Computed values

[Ni(H2O)6]³⁺ dissolved in water, doublet state, octahedral geometry | B3LYP-D4/C-PCM with no outer waters | shortest bond length from Ni to water: 1.902 Å | longest bond length from Ni to water: 2.086 Å